Simulation summary

We ran RPBE//r2SCAN+rVV10 on the reaction O-H* + SnBr4 → O-SnBr3* + HBr (first ligand exchange) on low-cristobalite SiO2(101) carrying 4.9 single (Q³) SiOH groups per 100 Å² (simulation cell of area 1.63 nm²) (remark: not checked against measurements) and found that its adsorption energy before reaction (negative if bound) is 0.32 eV, its reaction energy (from the separated reactants to the separated products) is 0.89 eV, its reaction energy (from the separated reactants to the separated products, at the best site found) is 0.91 eV, its reaction energy (from the separated reactants to the adsorbed products, before desorption) is 0.85 eV and its desorption energy of the gaseous product is 0.03 eV.